Calculated properties

HSE06+BSE run on CsRbSb2O5 (P1) finished: binding energy of the first direct exciton = 1.559 eV, energy of the lowest optically active exciton = 3.194 eV, 589 nm refractive index with excitonic contributions included = 2.030
DFT (PBEsol) run on Cu7Cd (#225), +1.5% uniaxial strain parallel to [001] finished: volume per atom = 12.5 Å³ per atom
HSE06 hybrid DFT run on Ag2MnSnS4 (#82) finished: calculated band gap = 1.87 eV [measured: Ag2MnSnS4 (monoclinic): band gap 2.0 eV]
r2SCAN+rVV10 run on AgPbOBr (#129), at 3 GPa finished: volume per atom = 23.3 Å³ per atom